LAK on r2SCAN geometries gives a Zn atom (bonded to 4 O; 3.19 Å from the defect) at an O vacancy holding one H (charge +1; as H on metal; the missing O was bonded to 1 In, 1 Ga and 1 Zn; nearest metals Zn at 1.9 Å, In at 2.1 Å, Ga at 2.7 Å, Zn at 3.4 Å and Zn at 3.4 Å) in amorphous InGaZnO4 of low density (5.53 g/cm³) (remark: such values missed their lab check; a learned potential made the glass; includes a lasting rearrangement of the glass; the sign means little, as η is near 1) a QCC C_Q for Zn-67 of -28.6 MHz.